* 3C-silicon carbide (F-43m, #216), point defect Rh_Si, 3C polytype, charge 0, spin 1/2, about C3v symmetry, nucleus: C with 3 Si at 1.87 to 1.89 Å and 1 Rh at 1.99 Å, 1.99 Å from the atom with the most spin, mean of 3 alike: DD-PBE0 on HSE06 geometries isotropic ¹³C hyperfine coupling a -2.66 MHz, axial ¹³C hyperfine coupling b (A∥ = a + 2b) 3.38 MHz, net spin on the atom (in its Voronoi cell) 0.035 electrons
* a free-standing (010) film of 2 cation layers cut from polar orthorhombic (Pca21) ZrO2, polar axis c, with 2 × (O replaced by 2 F) on each face per 27 Å² cell: one-shot HSE06 on r²SCAN+rVV10 orbitals and geometries (remark: not checked against measurements; it may have no barrier to the lower form; only metastable) surface energy (mean of both faces, relative to the crystal and free HF and H2O at 0 K) -0.92 J/m2, energy relative to the bulk monoclinic (P21/c) phase and free HF and H2O at 0 K -703.0 meV per cation
* Pmc21 MgZnO2 doped with 1.3×10^21 cm^-3 Si on Zn sites (6.25% substitution), ordered-alloy model without spin-orbit coupling, periodic arrangement of neutral dopant atoms, undoped bulk r2SCAN cell dimensions: LAK on r²SCAN geometries (remark: the same calculation in HSE06 missed its lab check) calculated change in the band gap on doping (between the host-like band edges) -0.107 eV
* isolated slab with 6 metal-atom layers built from bulk ferroelectric Pca21 Hf0.5Zr0.5O2 in the (100) orientation, polar axis c, Hf and Zr in alternate planes, 1×2 cell, bare, doped with 1 Ta for Hf and 1 N for O per 51 Å² cell, dopants in the second cation layer at the face with the lower vacuum level before doping: one-shot HSE06 on r²SCAN+rVV10 orbitals and geometries (remark: the same calculation in r2SCAN+rVV10 missed its lab check; the doped film is only metastable; the doped film is only metastable with the dopants in the middle) segregation energy from the film's middle (negative if favorable) -0.187 eV per Ta